Calculated properties

At the r2SCAN meta-GGA level, interstitial B at the coincidence interface of Al3Sc(111) with Ti(0001) (one solute atom per 0.87 nm², matched at 1:4 surface cells, rotated by 0°, Ti strained by -1.6% and -1.6%) (remark: not checked against measurements; an idealized interface, with no sites tried inside the Ti; a lower, rearranged form isn't counted; the conductor would break within itself first) shows a free-surface segregation energy from an interstitial site in bulk Al3Sc (negative if bound) (solute on the Ti fracture surface) of -1.84 eV.